First-principles data

Task: estimate the r²SCAN ΔSCF on r²SCAN+rVV10 geometries result for a Cl atom (bonded to 3 Ru of the surface) of reacted SiMe2Cl2 (split into C2H6ClSi (on Ru) and Cl (on Ru)) on bare Ru(0001) surface (coverage 0.99 per nm²) (remark: its lab check passed, but had no case like this; other products may be lower).
Answer: core-level Cl 2p3/2 binding energy (from the Fermi level, calibrated to one measured line) 198.89 eV